## MgAl2Se4 on phosphorene
HSE06 with r²SCAN's spin-orbit shift results
computed band gap E_g of phosphorene: 1.55 eV
computed band gap E_g of MgAl2Se4: 2.10 eV

## MoSeS on WSe2
HSE06 with r²SCAN's spin-orbit shift results
computed band gap E_g of WSe2: 1.72 eV
computed band gap E_g of MoSeS: 1.94 eV

## HfSe3/MoTeS bilayer
HSE06 with r²SCAN's spin-orbit shift results
computed band gap E_g of MoTeS: 1.49 eV
computed band gap E_g of HfSe3: 1.05 eV

## WTe2/PdSe2 bilayer
HSE06 with r²SCAN's spin-orbit shift results
computed band gap E_g of PdSe2: 2.25 eV
computed band gap E_g of WTe2: 1.14 eV

## Ca(OH)2/In2Se3-tet bilayer
HSE06 with r²SCAN's spin-orbit shift results
computed band gap E_g of In2Se3-tet: 1.50 eV
computed band gap E_g of Ca(OH)2: 5.13 eV

## Mo0.75W0.25Te2/MoS2 bilayer
HSE06 with r²SCAN's spin-orbit shift results
computed band gap E_g of MoS2: 2.07 eV
computed band gap E_g of Mo0.75W0.25Te2: 1.33 eV

## YOBr on BiTeI
HSE06 with r²SCAN's spin-orbit shift results
computed band gap E_g of BiTeI: 1.17 eV
computed band gap E_g of YOBr: 5.89 eV

## MoSTe/Mo0.5W0.5S2 bilayer
HSE06 with r²SCAN's spin-orbit shift results
computed band gap E_g of Mo0.5W0.5S2: 2.05 eV
computed band gap E_g of MoSTe: 1.49 eV

## MoTeSe/ZrS2 bilayer
HSE06 with r²SCAN's spin-orbit shift results
computed band gap E_g of ZrS2: 1.98 eV
computed band gap E_g of MoTeSe: 1.59 eV

## CdPSe3/SnSe2 bilayer
HSE06 with r²SCAN's spin-orbit shift results
computed band gap E_g of SnSe2: 1.45 eV
computed band gap E_g of CdPSe3: 2.37 eV

## Ca(OH)2/MoSi2N4 bilayer
HSE06 with r²SCAN's spin-orbit shift results
computed band gap E_g of MoSi2N4: 2.40 eV
computed band gap E_g of Ca(OH)2: 5.13 eV

## MoO3/BiOBr bilayer
HSE06 with r²SCAN's spin-orbit shift results
computed band gap E_g of BiOBr: 3.08 eV
computed band gap E_g of MoO3: 3.04 eV

## PtSeTe/PtSeS bilayer
HSE06 with r²SCAN's spin-orbit shift results
computed band gap E_g of PtSeS: 2.11 eV
computed band gap E_g of PtSeTe: 1.13 eV

## ZrSeS/MoSeTe bilayer
HSE06 with r²SCAN's spin-orbit shift results
remark: unreliable, as it has next to no gap
computed band gap E_g of MoSeTe: 1.59 eV
computed band gap E_g of ZrSeS: 1.38 eV

## BiOCl/ZrSe2 bilayer
HSE06 with r²SCAN's spin-orbit shift results
computed band gap E_g of ZrSe2: 1.08 eV
computed band gap E_g of BiOCl: 3.51 eV

## PtTeSe/Mo0.75W0.25Te2 bilayer
HSE06 with r²SCAN's spin-orbit shift results
computed band gap E_g of Mo0.75W0.25Te2: 1.33 eV
computed band gap E_g of PtTeSe: 1.13 eV

## HfS2/MoTeSe bilayer
HSE06 with r²SCAN's spin-orbit shift results
computed band gap E_g of MoTeSe: 1.59 eV
computed band gap E_g of HfS2: 2.01 eV

## In2Se3-tet/SnSb2Te4 bilayer
HSE06 with r²SCAN's spin-orbit shift results
computed band gap E_g of SnSb2Te4: 0.585 eV
computed band gap E_g of In2Se3-tet: 1.50 eV

## WSe2/PbI2 bilayer
HSE06 with r²SCAN's spin-orbit shift results
computed band gap E_g of PbI2: 2.54 eV
computed band gap E_g of WSe2: 1.72 eV

## BiTeBr/MoSSe bilayer
HSE06 with r²SCAN's spin-orbit shift results
computed band gap E_g of MoSSe: 1.94 eV
computed band gap E_g of BiTeBr: 1.41 eV

## Mg(OH)2/In2Se3-oct bilayer
HSE06 with r²SCAN's spin-orbit shift results
remark: unreliable, as it has next to no gap
computed band gap E_g of In2Se3-oct: 1.50 eV
computed band gap E_g of Mg(OH)2: 4.69 eV

## MoSSe/In2Se3-tet bilayer
HSE06 with r²SCAN's spin-orbit shift results
computed band gap E_g of In2Se3-tet: 1.50 eV
computed band gap E_g of MoSSe: 1.94 eV

## LaOBr on PdSe2
HSE06 with r²SCAN's spin-orbit shift results
computed band gap E_g of PdSe2: 2.25 eV
computed band gap E_g of LaOBr: 5.54 eV

## HfS2/MoSeS bilayer
HSE06 with r²SCAN's spin-orbit shift results
computed band gap E_g of MoSeS: 1.94 eV
computed band gap E_g of HfS2: 2.01 eV

## HfSeS/Mo0.75W0.25Te2 bilayer
HSE06 with r²SCAN's spin-orbit shift results
computed band gap E_g of Mo0.75W0.25Te2: 1.33 eV
computed band gap E_g of HfSeS: 1.41 eV

## LaOCl on MoTeSe
HSE06 with r²SCAN's spin-orbit shift results
computed band gap E_g of MoTeSe: 1.59 eV
computed band gap E_g of LaOCl: 5.90 eV

## MoSSe/GeH bilayer
HSE06 with r²SCAN's spin-orbit shift results
computed band gap E_g of GeH: 1.95 eV
computed band gap E_g of MoSSe: 1.94 eV

## BiITe/PtSSe bilayer
HSE06 with r²SCAN's spin-orbit shift results
computed band gap E_g of PtSSe: 2.11 eV
computed band gap E_g of BiITe: 1.17 eV

## WSSe on ZrSeS
HSE06 with r²SCAN's spin-orbit shift results
computed band gap E_g of ZrSeS: 1.38 eV
computed band gap E_g of WSSe: 1.90 eV

## CdBr2 on WTeSe
HSE06 with r²SCAN's spin-orbit shift results
computed band gap E_g of WTeSe: 1.49 eV
computed band gap E_g of CdBr2: 4.38 eV

## CdBr2 on HfSe3
HSE06 with r²SCAN's spin-orbit shift results
computed band gap E_g of HfSe3: 1.05 eV
computed band gap E_g of CdBr2: 4.38 eV

## Mo0.75W0.25S2 on SnSe2
HSE06 with r²SCAN's spin-orbit shift results
computed band gap E_g of SnSe2: 1.45 eV
computed band gap E_g of Mo0.75W0.25S2: 2.06 eV